Q: What does r2SCAN on HSE06 geometries give for O incorporated on the C sublattice next to O incorporated on the C sublattice (OC–OC) in 4H-silicon carbide (P63mc, No. 186) (4H polytype, charge +1, spin 1/2, on the hexagonal site of C and the hexagonal site of C, about C1 symmetry, nucleus: C with 4 Si at 1.87 to 1.89 Å, 1.87 Å from the atom with the most spin) (remark: this charge is never the stable one)?
A: The net spin on the atom (in its Voronoi cell) is 0.064 electrons.

Task: estimate the DD-PBE0 on HSE06 geometries result for interstitial Cu (Cu(i)) in alpha-quartz silica (charge +2, spin 1/2, about C1 symmetry, nucleus: Si with 4 O at 1.57 to 1.69 Å, 2.76 Å from the atom with the most spin, the higher in isotropic coupling's size of 2 such).
Answer: net spin on the atom (in its Voronoi cell) 0.000 electrons